crystal & space group & system & functional & remark & result \\
\hline
Ir1 Rh3 & Pmmm & (110) surface, 4.4 Å thick & r2SCAN+SOC & doubtful & N(E) within ~0.2 eV of EF 1.567 states/eV per atom \\
Mo4 S6 Se4 Ta1 & Cm & I-for-Se substitution (site 2 of 4), 1 out of 8 & HSE06+D3(BJ) & - & N(E) within ~0.4 eV of EF 0.113 states/eV per atom \\
Br6 Cs2 Mn1 & - & slab cut parallel to the (111) plane, ~12 Å thick, indexed on the ordered crystal's axes, outermost Cs replaced by Rb & LDA & - & theoretical VBM–CBM gap 0.72 eV \\
Ba3 Nb2 O9 Ti1 & P-3m1 & neutral Ba vacancy (site 1 of 2), 30 atoms per supercell & GGA-PBEsol & - & N(E) within ~0.4 eV of EF 0.182 states/eV per atom \\
Cd1 Fr1 I3 & C2/m & (001) surface, 12.2 Å thick & MS1 & - & E_vac − E_CBM 2.55 eV \\
In1 O4 Ru1 & P2/c & (001) surface, 7.8 Å thick & HSE & not the ground state & theoretical VBM–CBM gap 1.75 eV \\
Bi5 S4 Sb1 Te5 & Cm & ultrathin sheet, layer count 1 & SG4 & - & theoretical Eg^dir 1.232 eV \\
Ge6 S2 Se3 Sn4 Te5 & Pm & - & GGA-PBEsol & - & enthalpy of formation -0.23 eV atom⁻¹ \\
ZrTi4Ir & C2/m & - & GGA-PBEsol & - & N(E) within ~0.2 eV of EF 1.226 states/eV per atom; shear modulus (VRH average) 62.29 GPa; isotropic Young's modulus in the Voigt–Reuss–Hill (VRH) scheme 162.4 GPa; Voigt-Reuss-Hill Poisson ratio ν_VRH 0.303; longitudinal wave velocity of the polycrystalline aggregate 5.292 km s⁻¹; shear sound speed (polycrystalline) 2.811 km s⁻¹ \\
Ga2 Os1 & Fddd & (001) surface, 10.9 Å thick & r²SCAN & - & workfunction 4.64 eV \\
CaHOAt & C2/m & - & HSE & - & theoretical largest spacing between adjacent energy levels near the Fermi level 3.586 eV; theoretical ε(lowest unoccupied) − ε(highest occupied) 3.586 eV \\
Au4 Nb1 & I4/mmm & - & r²SCAN & - & N(E) within ~0.2 eV of EF 0.475 states/eV per atom \\
Ca2Zn7Ga & P-4m2 & - & GGA-PBEsol & - & N(E) within ~0.4 eV of EF 0.420 states/eV per atom \\
In2 Te1 & Cmcm & (100) surface, 8.7 Å thick & r²SCAN & - & workfunction 4.21 eV \\
Mg1 S3 Zn2 & P31m & Br-for-S substitution (next to 4 Zn), 1 out of 18 & vdW-DF3-opt2 & doubtful: it includes the strain energy of another functional's geometry & ΔE_sub 1.88 eV \\
η-AuSn4 & Ccce & (010) surface, 5.9 Å film & r²SCAN & - & mean nearest-neighbour distance 2.829 Å; film thickness (nucleus to nucleus) 2.872 Å; shortest interatomic contact 2.829 Å \\